* Si2CN4 (Aea2), Mn on Si's site, with the pure elements as reservoirs: HSE (remark: a hybrid suits this metal reservoir poorly; not checked against measurements) midgap formation energy 2.78 eV, q minimizing the formation energy E_f(q) at EF = Eg/2 above the VBM -1 e, E_form at the VBM (q = +1) 3.27 eV, E_form at the VBM (q = 0) 3.96 eV, E_form at the VBM (q = -1) 5.67 eV, E_form at the VBM (q = -2) 8.70 eV
* the gas-phase dissociative electron attachment e⁻ + Nb(SiMe3)F4 → NbF4 + SiMe3⁻: r²SCAN-D4//ωB97X-D3(BJ) (remark: not checked against measurements) thermochemical threshold at 0 K 1.32 eV
* 4H-SiC, S–vacancy defect pair (S(C)–V(C)), 4H polytype, charge +1, spin 1/2, on the hexagonal site of C and the quasi-cubic site of C, about Cs symmetry, nucleus: Si with 2 C at 2.01 Å, 1 Si at 2.33 Å and 1 S at 2.44 Å, 2.66 Å from the atom with the most spin: HSE N↑ − N↓ in the atom's Voronoi cell 0.116 electrons, s-orbital spin population in the atom's PAW sphere -0.007 electrons, atomic p spin population ρp (PAW sphere) 0.006 electrons, d-projected spin magnetization within the atom's PAW sphere 0.028 electrons
* decomposition of surface-bound CH₃NC(CH₃)NCH₂ to surface-bound CH₃NC(CH₃)NCH and hydrogen adatom on Cu(111): harmonic transition-state theory on r²SCAN+rVV10//rev-vdW-DF2 (remark: the same calculation in rev-vdW-DF2 missed its lab check on barriers) log10 kf(200 °C) in s⁻¹ 2.9, log10 kf(300 °C) in s⁻¹ 4.8, log10 kf(400 °C) in s⁻¹ 6.1, common logarithm of the rate constant of the back reaction in s⁻¹ per site, at 300 °C and unit coverages 7.3, log10 of the reactive sticking coefficient at 300 °C 0.0
* reaction Co(acac)3* → Co(acac)2* + acac* on Si-terminated CoSi2(111) precovered with 2.0 acac per nm², 1.49 nm² cell, acac: acetylacetonate: r²SCAN+rVV10//rev-vdW-DF2 (remark: the same calculation in rev-vdW-DF2 missed its lab check on clean surfaces' barriers; the surface itself rearranges; a lower path may have been missed; DFT didn't follow the whole path) forward activation barrier from the adsorbed reactant 1.53 eV, TS energy vs. gas-phase reactant 0.53 eV
* rutile SnO₂ (P4₂/mnm), substitutional vanadium impurity at the Sn site, charge 0, spin 1/2, about D2h symmetry, nucleus: O with 3 Sn at 2.05 to 2.06 Å, 3.63 Å from the atom with the most spin, mean of 4 alike: PBEsol on HSE06 geometries ¹⁷O isotropic hyperfine coupling constant -0.78 MHz, axial component of the ¹⁷O hyperfine tensor, (A∥ − A_iso)/2 -0.12 MHz, ¹⁷O quadrupole coupling constant 6.62 MHz, N↑ − N↓ in the atom's Voronoi cell 0.000 electrons
* thermal ALD of CuAl2 on Al-terminated θ-CuAl2(001) from [Cu(Me-amd)]2, then Al(CH3)3, doses: 10 Pa for 2 s then 100 Pa for 10 s, with 5 s purges, Me-amd: N,N'-dimethylacetamidinate: a mean-field microkinetic model on optB88-vdW//rev-vdW-DF2 (worse than guessing on published processes) (remark: this model missed its lab check; growth from the precursor alone may be false; the precursor already loosens a ligand as it lands; the model has no sink for the precursor's carbon, so any that stays limits growth; saturation is unsure, as dense layers rebuild the surface; no growth of CuAl2, with solid AlN favoured; that may be false, as this functional puts deposition too far uphill) net Cu loading per cycle at T = 100 °C 0.0053 atoms/nm²
* (CH₃)₃CNH₂ adsorbed on a Ru(0001) slab already carrying 3.1 Me-amd per nm², 1.59 nm² cell, Me-amd: N,N'-dimethylacetamidinate: optB88-vdW//rev-vdW-DF2 (remark: the same calculation in rev-vdW-DF2 missed its lab check on clean surfaces; the clean surface's cell may differ in width; it binds differently on the clean surface) coverage-induced change in adsorption energy from the clean surface (positive if weaker) 0.97 eV
* MgZnSe₂ (P4̄m2), substitutional Ge impurity at the Se site (Ge(Se)), ordered alloy: r²SCAN+rVV10 (remark: the spin is unsure) number of unpaired electrons in the +2 charge state 0.0, number of unpaired electrons in the -1 charge state 1
* MgF₂ (110), top Mg atom (originally bonded to 5 F) carrying 1 CH3COO (the surface has 1 F fewer), 1.58 nm² slab cell: r²SCAN+rVV10 Bader charge of the Mg atom 1.79 e, total Bader charge of the ligands -0.87 e, outward displacement of the Mg atom 0.15 Å, shortest bond length between the Mg atom and the surface 2.00 Å, number of bonds still linking the Mg atom to the surface 5
* the reaction SiBr* + H* → HBr* + Si* on Si/Ti-terminated C54-TiSi2(131) (axes a < b < c): harmonic transition-state theory on rev-vdW-DF2 (remark: this method missed its lab check on barriers; the saddle is mainly another motion than the bond's breaking) common logarithm of the rate constant of the back reaction in s⁻¹ per site, at 300 °C and unit coverages 12.5
* amorphous oxide with a metal composition of In:Ga:Zn = 2:3:1, H atom (of a hydroxyl; nearest O at 0.982 and 1.80 Å; its O has Ga at 1.91 Å (which has 4 O), In at 2.25 Å (5 O), Zn at 2.45 Å (5 O)) at interstitial H (charge +1; as a hydroxyl; nearest metals Ga at 2.5 Å, In at 2.7 Å, In at 2.9 Å, Zn at 3.1 Å and Ga at 3.1 Å): r²SCAN (remark: such values missed their lab check, which had only other elements; a learned potential made the glass) C_Q(²H) 0.237 MHz, EFG asymmetry parameter η 0.07
* elementary step CH₃OH* → CH₃* + OH* over Al/Cu-terminated η2-CuAl(001) with lattice axes ordered b < c < a: optB88-vdW//rev-vdW-DF2 (remark: the same calculation in rev-vdW-DF2 missed its lab check) forward activation barrier from the adsorbed reactant 1.13 eV, TS energy vs. gas-phase reactant 0.10 eV
* polar orthorhombic ZrO₂ (space group Pca2₁), (101) orientation, -2% biaxial strain, uniform P reversal, SA pathway (O across the cation planes) via Pbcm: r²SCAN (remark: the same calculation in r2SCAN+rVV10 missed its lab check; real films switch at far lower fields) intrinsic coercive field from the maximum slope of the switching path, forward 13.0 MV/cm, theoretical intrinsic coercivity from the steepest slope of the polarization-reversal path, backward 13.0 MV/cm
* bare Ge(100), with buckled dimers (p(2×2)), band of the Ge-Si stretch of Si bonded to three C and Ge (mixed with the motion of the slab's own bonds; one mode per cell) at the reacting site after the step SiMe3(NMe2) → SiMe3* + NMe2*, 1.3 nm² cell: rev-vdW-DF2 (remark: not checked against measurements; the product may have lower forms) infrared intensity I⊥ (per cell, field perpendicular to the surface plane) 1.5 km/mol
* O_N substitutional defect near the Al₂O₃/GaN(0001) interface, depth 0.9 Å in the GaN, Ga-polar (0001) face against Al₂O₃, interface 1: r²SCAN (remark: one site in one model; a metastable level in HSE06; the same calculation in HSE06 missed its lab check) trap energy ET − EV for the 0/-1 transition, with respect to the GaN valence band 2.19 eV
* aqueous Si-N scission with F⁻ as the etching species (Si(OH)₃-N(CH₃)SiH₃ cluster for SiCN), 3 extra explicit H2O, [etchant] = 1 M, associative pathway: ωB97M-V/C-PCM//B3LYP-D4 (remark: this method missed its lab check; the change with temperature is unreliable; ωB97M-V's Si-N barriers are far below those from measured etch rates) log10(k_Eyring/s⁻¹) per bond at 80 °C with 1 mol/L etchant 2.6
* hydroxylated α-cristobalite SiO₂(101) (single silanols, 4.9 OH/nm²), reaction Al-O-H* + ZrCl4 → Al-O-ZrCl3* + HCl (next cycle's ligand exchange; following O-H* + AlMe3 → O-AlMe2* + CH4 and then O-AlMe2* + H2O → O-AlMe(OH)* + CH4 and then O-AlMe(OH)* + H2O → O-Al(OH)2* + CH4; the grafted Al is bonded to one O and one OH of the surface), A_cell = 1.63 nm²: transition-state theory on HSE06-D3(BJ)//r²SCAN+rVV10 (remark: r2SCAN+rVV10 missed its lab check on barriers; the products lie above the transition state; the starting surface has a lower form) log10 surface reaction rate constant (s⁻¹, from the adsorbed state, 100 °C) 0.4, log10 surface reaction rate constant (s⁻¹, from the adsorbed state, 200 °C) 3.0, log10 surface reaction rate constant (s⁻¹, from the adsorbed state, 300 °C) 4.8, log10 surface reaction rate constant (s⁻¹, from the adsorbed state, 400 °C) 6.0
* GaN, In–vacancy defect pair (In(Ga)–V(Ga)), charge -1, spin 1, about Cs symmetry, nucleus: Ga with 4 N at 1.87 to 1.97 Å, 3.86 Å from the atom with the most spin: HSE ⁶⁹Ga quadrupolar coupling constant CQ -26.5 MHz, EFG asymmetry parameter η 0.04, N↑ − N↓ in the atom's Voronoi cell -0.002 electrons, atomic p spin population ρp (PAW sphere) -0.001 electrons
* 4-atom Ag cluster on the hydroxylated m-HfO₂ (1̄11) surface, with terminal and bridging OH coverages of 2.3 and 2.3 nm⁻², without surface reaction: rev-vdW-DF2 (remark: the same calculation in r2SCAN+rVV10 missed its lab check) energy of the heaped or upright form relative to the flat-lying form 0.22 eV
* a-Ga-Zn-O (cation ratio Ga:Zn = 2:1), O atom (bonded to 2 Ga and 1 Zn at 1.83 to 1.93 Å) (the higher in coupling of 2 such), pristine, quenched model 8: LAK on r²SCAN geometries (remark: such values missed their lab check; a learned potential made the glass) nuclear quadrupole coupling constant C_Q of ¹⁷O 4.84 MHz
* HfO2/SiO2 on Si0.75Ge0.25(001) strained to Si, Si atom (bonded to 2 O at 1.59 to 1.62 Å, 1 Ge at 2.37 Å and 1 Si at 2.37 Å; bonded to the added O; 0.4 Å into the Si0.75Ge0.25 from the Si0.75Ge0.25/SiO2 interface at the channel's upper face) at a Si dangling bond (backed by one Ge, one O and one Si) with added O (charge -1; 0.3 Å into the amorphous SiO2 from the Si0.75Ge0.25/SiO2 interface at the channel's upper face) in a stack: HSE06 ΔSCF (remark: atoms' shifts narrowly missed their lab check; one small model of the interface; the alloy is an ordered stand-in; the frozen core made Si's shifts 12% too large in test molecules) Si 2p core-level shift relative to the mean binding energy inside defect-free Si₀.₇₅Ge₀.₂₅ 1.14 eV
* amorphous oxide with a metal composition of In:Ga:Zn = 3:2:1, O atom (neighbours In at 2.07 Å (which has 5 O), In at 2.16 Å (5 O), In at 2.17 Å (5 O), In at 2.30 Å (5 O)), non-defective cell, melt-quench realization 6, spectrum broadened by 1 eV, photon energies calibrated using the experimental ZnO peak: r²SCAN with a full core hole (remark: not checked against measurements; a learned potential made the glass) O K-edge absorption cross section at the 1st of 2 peaks 1.20 Mb, O K-edge XAS peak cross-section (peak 2 of 2) 0.93 Mb
* AlN, C–vacancy defect pair (C(N)–V(Al)), total magnetic moment 1 μB for q = +3 and 0 μB for q = +2: r²SCAN (remark: it has rearranged away from the named sites; the same atoms are lower as another defect; an unsure charge correction; such values missed their lab check) emission FWHM at 0 K for electron capture in charge state +3 0.59 eV